DFT results

rev-vdW-DF2 on r2SCAN+rVV10 geometries predicts that the reaction Ti-O + NH3 → Ti-NH2 + H-O of one molecule with one Ti-O bond in a-TiO2 (lowest found in a search over such bonds) (remark: barely checked against measurements; a learned potential made the glass; probably about 0.2 eV too low, to judge by coupled cluster on molecules; the search is unsure in glasses with a metal; the attacked bond doesn't fully break) has a relative TS energy ΔE_TS (w.r.t. the gas-phase reactant and guest-free glass) of 0.67 eV. r2SCAN+rVV10 gives the reaction O-[C3H9Si]* + HfI4 → O-HfI3* + [C3H9Si]I at a full inhibitor layer of (dimethylamino)trimethylsilane (bound by SiMe3(NMe2) + H* → SiC3H9* + C2H7N; 2.5 per nm²), less one molecule per cell, on amorphous HfO2 with 6.7×10¹⁴ OH/cm² (1.19 nm² cell) (remark: not checked against measurements; one patch of a glass that a learned potential made) a transition-state energy relative to the separated reactants of 0.07 eV, a surface reaction barrier starting from the adsorbed state of 1.45 eV, a reaction energy with the products still adsorbed, referenced to the separated reactants of -1.03 eV and a ΔE_r for non-interacting reactants going to non-interacting products of -0.62 eV. r2SCAN on r2SCAN+rVV10 geometries predicts that the reaction Si-N + NH3 → Si-NH2 + H-N of one molecule with one Si-N bond in a-Si3N4 (at one 1.8 Å bond picked for a low transition state, with the attacked Si bonded to 4 N, and the leaving N to 3 Si at angles of 114° and 115° to the bond) (remark: barely checked against measurements; a learned potential made the glass; other bonds change too; probably about 0.2 eV too low, to judge by coupled cluster on molecules; the attacked bond doesn't fully break) has a relative TS energy ΔE_TS (w.r.t. the gas-phase reactant and guest-free glass) of 1.26 eV. ωB97M-V//r2SCAN+rVV10 predicts that the reaction O-[C3H9Si]* + Ru(EtCp)(dmpd) → O-Ru(EtCp)* + [C3H9Si]dmpd (Ru(EtCp)(dmpd) = (2,4-dimethylpentadienyl)(ethylcyclopentadienyl)ruthenium) at a full inhibitor layer of (dimethylamino)trimethylsilane (bound by SiMe3(NMe2) + H* → SiC3H9* + C2H7N; 2.8 per nm²) on amorphous SiO2 with 4.1×10¹⁴ OH/cm² (1.45 nm² cell) (remark: not checked against measurements; from a constrained structure, not a true saddle; one patch of a glass that a learned potential made; the slab has a lower form) has a transition-state energy relative to the separated reactants of 3.34 eV and a surface reaction barrier starting from the adsorbed state of 4.08 eV.